First-principles data

formula  method  ground-state spin multiplicity
gaseous Mo(N(CH3)2)3(HCOO)  ωB97M-V//ωB97X-D3(BJ)  1